DFT results

[r2SCAN on r2SCAN+rVV10 geometries] hydroxylated (-111) face of monoclinic-phase ZrO2 bearing 4.5 bridging OH groups per square nanometer, N atom (in C6H18HfN3; bonded to 2 C and Hf) of the adsorbed product of the step O-H* + Hf(NMe2)4 → O-Hf(NMe2)3* + HNMe2, adsorbed at an areal density of 0.75/nm² (remark: the product may have lower forms): Bader atomic charge q(N) in the electronic ground state = -1.29 e, Q_Bader of N (final state, incl. core-hole charge) = -1.20 e, increase in the adsorbate's Bader electron population with the core hole (an overestimate of the charge transfer) = 0.21